[r2SCAN+rVV10] BaB2S4 [R-3c, #167]: maximum phonon wavenumber = 951 1/cm, highest LO phonon frequency at Γ = 951 1/cm, ⟨ω_ph⟩ = 342 1/cm, equivalent Debye temperature for the first phonon frequency moment = 655 K, maximum phonon gap = 333 1/cm, vibrational energy at 0 K = 63.5 meV/atom
[r2SCAN] Mg2SnGeN4 [Pmn21]: maximum phonon wavenumber = 773 1/cm, highest LO phonon frequency at Γ = 773 1/cm, ⟨ω_ph⟩ = 419 1/cm, equivalent Debye temperature for the first phonon frequency moment = 804 K, maximum phonon gap = 59 1/cm, vibrational energy at 0 K = 78.0 meV/atom
[r2SCAN+rVV10] Y3In3ZrTe8 [R-3m, #166] (remark: may be too low, without LO-TO splitting): maximum phonon wavenumber = 201 1/cm
[r2SCAN] anti-CdI2-type Ti2O [P-3m1, #164]: maximum phonon wavenumber = 524 1/cm, ⟨ω_ph⟩ = 311 1/cm, equivalent Debye temperature for the first phonon frequency moment = 597 K, maximum phonon gap = 31 1/cm, vibrational energy at 0 K = 57.9 meV/atom, c_V(298 K) = 0.551 kJ/(kg K)
[r2SCAN] Sc2Zr3Fe2 [C2/m]: maximum phonon wavenumber = 228 1/cm, ⟨ω_ph⟩ = 156 1/cm, equivalent Debye temperature for the first phonon frequency moment = 299 K, maximum phonon gap = 0 1/cm, vibrational energy at 0 K = 28.9 meV/atom, c_V(298 K) = 0.349 kJ/(kg K)
[r2SCAN+rVV10] HgAsP [C2, #5]: maximum phonon wavenumber = 383 1/cm
[r2SCAN] SrGe(BO3)2 [R-3, #148]: maximum phonon wavenumber = 1405 1/cm, highest LO phonon frequency at Γ = 1405 1/cm, ⟨ω_ph⟩ = 540 1/cm, equivalent Debye temperature for the first phonon frequency moment = 1036 K, maximum phonon gap = 230 1/cm, vibrational energy at 0 K = 100.4 meV/atom
[r2SCAN] ZnPt2RhO6 [Cmmm, #65] (remark: has imaginary modes; may be too low, without LO-TO splitting): maximum phonon wavenumber = 746 1/cm
[r2SCAN] NaSr3RuO6 [R-3c, #167]: maximum phonon wavenumber = 652 1/cm, ⟨ω_ph⟩ = 295 1/cm, equivalent Debye temperature for the first phonon frequency moment = 565 K, maximum phonon gap = 24 1/cm, vibrational energy at 0 K = 54.8 meV/atom, c_V(298 K) = 0.470 kJ/(kg K)
[r2SCAN] PdAl2 [Fm-3m, #225]: maximum phonon wavenumber = 312 1/cm, ⟨ω_ph⟩ = 207 1/cm, equivalent Debye temperature for the first phonon frequency moment = 397 K, maximum phonon gap = 32 1/cm, vibrational energy at 0 K = 38.5 meV/atom, c_V(298 K) = 0.426 kJ/(kg K)
[r2SCAN] K2Zr(IO3)6 [R-3, #148]: maximum phonon wavenumber = 858 1/cm, ⟨ω_ph⟩ = 329 1/cm, equivalent Debye temperature for the first phonon frequency moment = 631 K, maximum phonon gap = 183 1/cm, vibrational energy at 0 K = 61.2 meV/atom, c_V(298 K) = 0.433 kJ/(kg K)
[r2SCAN+rVV10] Cs2Li3I5 [C2/m, #12]: maximum phonon wavenumber = 334 1/cm, highest LO phonon frequency at Γ = 334 1/cm, ⟨ω_ph⟩ = 111 1/cm, equivalent Debye temperature for the first phonon frequency moment = 214 K, maximum phonon gap = 78 1/cm, vibrational energy at 0 K = 20.7 meV/atom